Formula & Space group & Case & Theory & Remark & Result \\
\hline
orthorhombic AgAsS & Pnma, orthorhombic & interstitial N & a hydrogen-like model (on r2SCAN's band mass) & a hydrogen-like estimate & E_A − E_V 0.03 eV; min(E_T − E_V, E_C − E_T) for the deepest defect level 0.03 eV \\
rhombohedral PbCd2I6 & R-3, rhombohedral & - & r2SCAN+rVV10 & - & average volume per atom 38.1 A^3/atom \\
hexagonal CsMo3Se3 & P63/m, hexagonal & - & r²SCAN & - & average volume per atom 26.4 A^3/atom \\
orthorhombic Ti5B6 & Cmmm, orthorhombic & - & r²SCAN & - & D_calc 4.59 g/cc; energy above the lowest-energy combination of other phases 3 meV atom⁻¹; energy of cohesion 6.46 eV atom⁻¹; density of states at the Fermi level 0.36 per eV per atom \\